## SrCd2As2 in No. 164
MS2 results
remark: doubtful: it includes the strain energy of another functional's geometry
formation energy: -0.64 eV per atom